DFT results

Formula & Space group & System & Functional & Result \\
\hline
zinc-blende cadmium(II) telluride & - & As substituting for Te complexed with P substituting for Te, charge +1, Cs symmetry, local vibrational mode: the 3rd highest of 4 & PBEsol at r2SCAN's lattice & ω$_{harm}$ (64-site cell, 1 k-point) 240 cm⁻¹ \\
magnesium aluminium oxide (MgAl$_{2}$O$_{4}$) & Fd-3m & spinel structure, tensile strain along [100], other stress components free to relax & DFT (r2SCAN) & effective elastic modulus of the slowest sound wave at tensile strain ε = 12.5% 29.4 GPa; effective elastic modulus of the slowest sound wave at tensile strain ε = 15% 25.0 GPa \\